Simulation summary

formula, case, method, remark, molecular adsorption energy (negative if bound) [eV]
a-SiO₂ with an OH site density of 4.1 sites/nm², "HfI4 adsorbed, cell footprint 1.45 nm²", optB88-vdW//r²SCAN+rVV10, not checked against measurements; one patch of a glass that a learned potential made; the reference surface relaxed to a lower form; the slab has a lower form, -1.35
Cu(111) (clean surface), "tetrakis(dimethylamido)hafnium adsorbed on a full inhibitor layer of pyridine (bound by pyridine → C5H4N* + ½ H2; 4.7 per nm²), cell footprint 1.48 nm²", optB88-vdW//r²SCAN+rVV10, not checked against measurements, -0.82
clean (100) surface of TiN, "bis(cyclopentadienyl)ruthenium adsorbed on a full inhibitor layer of pyridine (bound by pyridine → C5H4N* + ½ H2; 4.5 per nm²), less one molecule per cell,, cell footprint 1.78 nm²", rev-vdW-DF2//r²SCAN+rVV10, not checked against measurements, -0.50
a-Al₂O₃ with an OH site density of 7.2 sites/nm², "isopropoxodimethylaluminium adsorbed on a full inhibitor layer of aniline (bound by aniline + OH* → C6H6N* + H2O; 4.5 per nm²), less one molecule per cell,, cell footprint 1.11 nm²", optB88-vdW//r²SCAN+rVV10, not checked against measurements; one patch of a glass that a learned potential made; the slab has a lower form, -1.13
amorphous Si3N4 with 4.3 NH2 and 4.3 NH per nm², "tricarbonyl(trimethylenemethane)ruthenium adsorbed on a full inhibitor layer of acetic acid (bound by AcOH + NH2* → C2H3O2* + NH3; 4.3 per nm²), less one molecule per cell,, 1.16 nm² cell", HSE06-D3(BJ)//r²SCAN+rVV10, not checked against measurements; one patch of a glass that a learned potential made; the slab has a lower form, -0.66
bare W(110), "tetrakis(ethylmethylamido)hafnium adsorbed on a full inhibitor layer of butylphosphonic acid (bound by BuPO3H2 → PC4H10O3* + ½ H2; 5.4 per nm²), less one molecule per cell,, 1.48 nm² cell", r²SCAN+rVV10, not checked against measurements; the reference layer relaxed to a lower form, -0.71
bare Mo(110), "MoCl5 adsorbed on a full inhibitor layer of butylamine (bound by BuNH2 → C4H10N* + ½ H2; 5.9 per nm²), less one molecule per cell,, 1.54 nm² cell", rev-vdW-DF2//r²SCAN+rVV10, "not checked against measurements; it binds more strongly between the inhibitors; the adsorbed precursor is ionized, so this holds only at about one per cell", -1.58
bare Ru(0001), "tetrakis(ethylmethylamido)hafnium adsorbed on a full inhibitor layer of pyridine (bound by pyridine → pyridine*; 2.5 per nm²), 1.57 nm² cell", rev-vdW-DF2//r²SCAN+rVV10, "not checked against measurements; the inhibitors move aside, over an unknown barrier", -0.17
a-HfO₂ with an OH site density of 6.7 sites/nm², "MoCl5 adsorbed on a full inhibitor layer of acetylacetone (enol) (bound by Hacac + OH* → C5H7O2* + H2O; 3.3 per nm²), less one molecule per cell,, cell footprint 1.19 nm²", r²SCAN+rVV10, not checked against measurements; one patch of a glass that a learned potential made, -0.82
amorphous MoO3 with 4.1 OH per nm² (a model of molybdenum's native oxide), "3-hexyne adsorbed, 1.46 nm² cell", r²SCAN+rVV10, not checked against measurements; one patch of a glass that a learned potential made, -0.59
hydroxylated monoclinic ZrO₂(1̄11) facet bearing 4.5 bridging OH groups per square nanometer, "trimethoxy(propyl)silane adsorbed, cell footprint 1.33 nm²", optB88-vdW//r²SCAN+rVV10, not checked against measurements; includes a rearrangement of the surface, -2.02